[HSEsol] Co2TaTi (P4/mmm): computed band gap = 0.00 eV
[HSE06+D3] Zr3SSe5 (P31m): computed band gap = 1.15 eV
[PBEsol+DMFT] Sr2NiPt3SiGe3 (P-4m2): computed band gap = 0.00 eV
[HSE06] Ba2OHI, (100) film, about 12 Å thick (on the ordered crystal's own axes), with Pb for the outermost Ba: computed band gap = 3.07 eV
[HISS] TiTa2Ru4Al, (110) film, about 9 Å thick: computed band gap = 0.00 eV
[r2SCAN+D3(BJ)] Ga4S3Te3 (Cm): computed band gap = 0.00 eV
[vdW-DF3-opt2] Al3FeZr3Si2 (P-62m), (10-10) facet, slab thickness = 22.8 Å: computed band gap = 0.00 eV
[HISS] Al3V4 (I4/mmm), (100) facet, slab thickness = 7.8 Å: computed band gap = 0.00 eV
[PBEsol] PtBa2 (R-3m), (11-20) facet, slab thickness = 9.0 Å: computed band gap = 0.00 eV
[HSE06] SmRbC2O6 (C2/c) (remark: doubtful): computed band gap = 3.79 eV
[HSE06] Y2GeAs (Cmcm), (001) facet, slab thickness = 4.0 Å: computed band gap = 0.38 eV
[PBEsol] Au3Zr2Mg (P4/mmm): computed band gap = 0.00 eV